{"compound": "ZrGeO4", "space_group": "I41/amd", "system": "(110) surface, 4.7 Å film", "method": "r2SCAN meta-GGA", "surface energy [J/m²]": 1.28}
{"compound": "RbNbAsO5Cl", "space_group": "P4/nmm", "system": "(100) surface, 13.4 Å film", "method": "HSE06 hybrid DFT", "surface energy [J/m²]": 0.41}
{"compound": "(010)-oriented Ca₂NiC₂ surface", "space_group": "No. 164", "system": "4.4 Å thick", "method": "HSE06 hybrid DFT", "remark": "doubtful: it includes the strain energy of another functional's geometry", "surface energy [J/m²]": 0.54}
{"compound": "Ni3Si4", "space_group": "C2/m", "system": "(001) surface, 13.5 Å film", "method": "HSE06 hybrid DFT", "remark": "doubtful: it includes the strain energy of another functional's geometry", "surface energy [J/m²]": 1.57}
{"compound": "(010)-oriented Rh₆NiAl₅ surface", "space_group": "No. 65", "system": "6.3 Å thick", "method": "r2SCAN meta-GGA", "remark": "doubtful: it includes the strain energy of another functional's geometry", "surface energy [J/m²]": 2.18}
{"compound": "(101̄0)-oriented Zr₂Ni₄GaSb surface", "space_group": "No. 164", "system": "3.6 Å thick", "method": "HSE03+SOC", "remark": "doubtful: it includes the strain energy of another functional's geometry", "surface energy [J/m²]": 2.30}
{"compound": "(112̄0)-oriented lithium antimonate surface", "space_group": "No. 167", "system": "5.2 Å thick", "method": "PET-OMAD-S (machine-learned potential)", "surface energy [J/m²]": 1.27}
{"compound": "(101̄0)-oriented TiNb₂Zn₆ surface", "space_group": "No. 191", "system": "6.3 Å thick", "method": "WC", "remark": "doubtful: it includes the strain energy of another functional's geometry", "surface energy [J/m²]": 2.19}
{"compound": "(010)-oriented Sr₃Mg₂Au₃Sn surface", "space_group": "No. 38", "system": "20.2 Å thick", "method": "r2SCAN meta-GGA", "surface energy [J/m²]": 0.83}
{"compound": "(100)-oriented La₃Pd surface", "space_group": "No. 62", "system": "7.2 Å thick", "method": "HSE06 hybrid DFT", "remark": "doubtful: it includes the strain energy of another functional's geometry", "surface energy [J/m²]": 0.83}
{"compound": "(112̄0)-oriented BaAgSi surface", "space_group": "No. 194", "system": "6.6 Å thick", "method": "DFT (PBEsol)", "surface energy [J/m²]": 0.84}
{"compound": "(110)-oriented Mg₃Gd surface", "space_group": "No. 225", "system": "5.1 Å thick", "method": "MACE-MPA-0 (machine-learned potential)", "remark": "not the ground state", "surface energy [J/m²]": 0.72}
{"compound": "In3Ga2PSb4", "space_group": "Imm2", "system": "(100) surface, 6.6 Å film", "method": "r2SCAN meta-GGA", "surface energy [J/m²]": 0.50}
{"compound": "(100)-oriented ScBiS₃ surface", "space_group": "No. 11", "system": "18.3 Å thick", "method": "optB86b-vdW", "remark": "doubtful: it includes the strain energy of another functional's geometry", "surface energy [J/m²]": 0.68}
{"compound": "Ga3Al2NP4", "space_group": "Cm", "system": "(010) surface, 3.7 Å film", "method": "r2SCAN meta-GGA", "surface energy [J/m²]": 0.67}
{"compound": "(110)-oriented V₅Sb₄ surface", "space_group": "No. 87", "system": "13.8 Å thick", "method": "DFT (PBEsol)", "surface energy [J/m²]": 0.70}
{"compound": "(100)-oriented AgCuIn₂S₄ surface", "space_group": "No. 121", "system": "11.3 Å thick", "method": "DFT (PBEsol)", "surface energy [J/m²]": 0.95}
{"compound": "(110)-oriented TiRh₄Al₅ surface", "space_group": "No. 123", "system": "4.2 Å thick", "method": "PET-OMAD-S (machine-learned potential)", "surface energy [J/m²]": 1.94}
{"compound": "(112̄0)-oriented SrIrCuZn surface", "space_group": "No. 160", "system": "8.6 Å thick", "method": "PET-MAD-S 1.6 (machine-learned potential)", "surface energy [J/m²]": 1.21}
{"compound": "Fe4Pt", "space_group": "I4/m", "system": "(110) surface, 13.8 Å film", "method": "DFT (PBEsol)", "surface energy [J/m²]": 2.95}
{"compound": "(101)-oriented TiPtAu surface", "space_group": "No. 129", "system": "9.3 Å thick", "method": "AM05", "remark": "doubtful: it includes the strain energy of another functional's geometry", "surface energy [J/m²]": 2.48}
{"compound": "(010)-oriented monocalcium aluminate surface", "space_group": "No. 11", "system": "9.4 Å thick", "method": "rigid-ion Morse (force field)", "surface energy [J/m²]": 1.60}
{"compound": "(001)-oriented RuSeTe surface", "space_group": "No. 198", "system": "12.3 Å thick", "method": "LAK", "remark": "doubtful: it includes the strain energy of another functional's geometry", "surface energy [J/m²]": 0.73}
{"compound": "(112̄0)-oriented ordered Cd₀.₆Zn₀.₄S₀.₄Te₀.₆ surface", "space_group": "No. 160", "system": "4.3 Å thick", "method": "GAM", "remark": "doubtful: it includes the strain energy of another functional's geometry", "surface energy [J/m²]": 0.08}
{"compound": "(101̄0)-oriented MgFe₂ surface", "space_group": "No. 194", "system": "12.4 Å thick", "method": "WC", "remark": "doubtful: it includes the strain energy of another functional's geometry", "surface energy [J/m²]": 1.73}
{"compound": "(110)-oriented C54 titanium disilicide surface", "system": "4.1 Å thick", "method": "PET-OMat-S (machine-learned potential)", "surface energy [J/m²]": 1.97}
{"compound": "Li2S", "space_group": "Pnma", "system": "(010) surface, 7.5 Å film", "method": "rSCAN", "remark": "doubtful: it includes the strain energy of another functional's geometry", "surface energy [J/m²]": 0.58}
{"compound": "PtPd2Al", "space_group": "I4/mcm", "system": "(101) surface, 4.4 Å film", "method": "DFT (PBEsol)", "surface energy [J/m²]": 1.81}
{"compound": "(110)-oriented Ca₃ZrPd₄ surface", "space_group": "No. 123", "system": "4.8 Å thick", "method": "DFT (PBEsol)", "surface energy [J/m²]": 0.88}
{"compound": "TiNiAl2", "space_group": "Cmcm", "system": "(001) surface, 15.6 Å film", "method": "MACE-MPA-0 (machine-learned potential)", "surface energy [J/m²]": 1.91}
{"compound": "(100)-oriented MgY₂Ga₂ surface", "space_group": "No. 127", "system": "3.7 Å thick", "method": "r2SCAN meta-GGA", "surface energy [J/m²]": 1.39}
{"compound": "Sc2CrC2", "space_group": "C2/m", "system": "(001) surface, 22.0 Å film", "method": "vdW-DF3-opt1", "remark": "doubtful: it includes the strain energy of another functional's geometry", "surface energy [J/m²]": 2.32}